Computed values

Hf3IrC [Cmcm, orthorhombic] / r²SCAN / mean Hf Bader volume: 14.0 Å3 / mean Ir Bader volume: 27.7 Å3 / mean C Bader volume: 14.1 Å3
Na2WO2F4 [Pbcn, orthorhombic] / r²SCAN / n-type DOS effective mass: 16 m0 / effective density of states in the conduction band at 300 K: 1.6e+21 cm⁻³ / energy separation to the next conduction band: 0.00 eV / mh*: 20 m0 / hole density-of-states effective mass: 14 m0 / Nv at 300 K: 1.4e+21 cm⁻³
Ac4ThP5 [I4/m, tetragonal] / r2SCAN+rVV10 / mean Ac Bader volume: 25.9 Å3 / mean Th Bader volume: 23.9 Å3 / mean P Bader volume: 33.7 Å3
Sc2V3Ge4 [Pnma, orthorhombic] / r²SCAN / DOS(EF): 0.37 per eV per atom
Cs2B2S7 [C2/c, monoclinic] / r2SCAN+rVV10 / E(VB) − E(VB−1): 0.00 eV
KPaUO6 [Imma, orthorhombic] / r²SCAN / E(VB) − E(VB−1): 0.06 eV
NH3BH3 [Pmn21] / r2SCAN+rVV10 / electron effective mass along the a axis: 0.58 m0 / electron effective mass along b: 1.1 m0 / c-axis electron effective mass: 1.3 m0
Ta3AuN [Cmcm, orthorhombic] / r²SCAN / mean Ta Bader volume: 14.6 Å3 / mean Au Bader volume: 21.5 Å3 / mean N Bader volume: 9.8 Å3
BaMg2AgZn [I4mm] / r²SCAN / DOS(EF): 0.69 per eV per atom
Hg3TeO6 [Ia-3, cubic] / r²SCAN / per-atom electron population of the occupied Hg(5d) states: 9.7 / DOS-weighted average of E − E_VBM over occupied Hg 5d states: -5.23 eV / per-atom electron population of the occupied Te(5s) states: 0.7 / DOS-weighted average of E − E_VBM over occupied Te 5s states: -9.77 eV / per-atom electron population of the occupied Te(5p) states: 1.3 / DOS-weighted average of E − E_VBM over occupied Te 5p states: -5.45 eV
La3MgO [Pm-3m, cubic] / r2SCAN+rVV10 / unscreened plasma frequency: 4.43 eV / √⟨v_F²⟩: 5.32 ×10⁵ m/s / ρ0 × λ: 13.4 ×10⁻¹⁶ Ω m²
CoMn2N2 [I4/mmm] / r²SCAN / shear modulus: 102 GPa / Young's modulus of elasticity: 248 GPa / Poisson coefficient: 0.21 / ρ: 6.54 g/cm³ / modulus of hydrostatic compression: 144 GPa / universal anisotropic index: 0.38